DFT results

elementary step Al(CH3)Cl2* + * → Al(CH3)Cl* + Cl* on Rh(111) by rev-vdW-DF2 (remark: this method puts whole depositions too far uphill) => reaction energy at infinite separation of the adsorbed species -0.21 eV
Mo(110) with a terrace F coverage of 0.9 nm⁻², etch step *MoF2 + *F → MoF3(g) (the Mo is an adatom, and takes F from the terrace), 1.12 nm² surface cell by r2SCAN+rVV10 (remark: not checked against measurements; the open-shell product is less sure) => ΔE_rxn (to separated products) 4.75 eV, desorption energy of the gaseous product from its lowest adsorbed form found 4.25 eV
NH3* → NH2* + H* on Ru(0001) precovered with 2.0 CH2CHCHCH2/nm², surface cell area 1.02 nm² by rev-vdW-DF2 (remark: not checked against measurements) => reaction energy at infinite separation of the adsorbed species -0.38 eV
the reaction W((CH3)3CN)2* → W((CH3)3CN)* + (CH3)3CN* on W(110) by RPBE//rev-vdW-DF2 (remark: this method puts whole depositions too far uphill; a bond is so stretched that an adsorbate may be little more than its pieces; a ligand is bound by another atom than usual) => reaction energy at infinite separation of the adsorbed species -0.19 eV
a-SiO2 with a surface OH coverage of 4.1 per nm², reaction O-[C5H13O2Si]* + MoCl5 → O-MoCl4* + [C5H13O2Si]Cl at a full inhibitor layer of trimethoxy(propyl)silane (bound by Si(nPr)(OMe)3 + H* → SiC5H13O2* + CH4O; 2.8 per nm²), 1.45 nm² supercell by rev-vdW-DF2//r2SCAN+rVV10 (remark: not checked against measurements; one patch of a glass that a learned potential made; the separated products may be too high; the slab has a lower form) => reaction energy including product desorption, relative to the separated reactants -0.16 eV